Computed values

Co4 Cu3 (#139) / PBEsol+DMFT / long-time d-shell moment in the paramagnet (maximum over sites): 0.834 μB / max. instantaneous d moment: 1.609 μB / mass enhancement factor: 2.379
Ni4 Sb1 Zr1 (#216), +1.2% biaxial strain in the (001) plane / PBEsol+DMFT / long-time d-shell moment in the paramagnet (maximum over sites): 0.138 μB / max. instantaneous d moment: 1.008 μB / mass enhancement factor: 1.576
manganese(II) chloride (#125) / PBEsol+DMFT / long-time d-shell moment in the paramagnet (maximum over sites): 4.900 μB / max. instantaneous d moment: 4.910 μB
B2 CoFe (#221), +4.5% biaxial strain in the (110) plane / PBEsol+DMFT / long-time d-shell moment in the paramagnet (maximum over sites): 2.414 μB / max. instantaneous d moment: 2.682 μB
Bi2 Hf1 Mg1 Ti2 (#107) / PBEsol+DMFT / long-time d-shell moment in the paramagnet (maximum over sites): 0.350 μB / max. instantaneous d moment: 1.718 μB / mass enhancement factor: 1.261
Hf1 S8 V1 Zr2 (#21) / PBEsol+DMFT / long-time d-shell moment in the paramagnet (maximum over sites): 1.057 μB / max. instantaneous d moment: 1.940 μB / mass enhancement factor: 1.819
Co4 Ge1 Mo2 Pt1 Si4 (#107) / PBEsol+DMFT / long-time d-shell moment in the paramagnet (maximum over sites): 0.298 μB / max. instantaneous d moment: 1.762 μB / mass enhancement factor: 1.338
Co2 In2 Pd1 Pt1 (#156) / PBEsol+DMFT (remark: doubtful: the cells may differ in a second way, such as a distortion that only some of them made, so their differences needn't come from the stated change) / long-time d-shell moment in the paramagnet (maximum over sites): 1.294 μB / max. instantaneous d moment: 1.728 μB / mass enhancement factor: 4.427